First-principles data

W replacing Si at the (112)[1-10] STGB in C11b WSi$_2$, substituting for Si on the boundary plane, one antisite atom per 0.82 nm² | DFT-r2SCAN (remark: not checked against measurements; the antisite atom relaxes over 1 Å off that site) | ΔE$_{seg}$ from a substitutional site in bulk WSi$_2$ (negative = attractive): -2.77 eV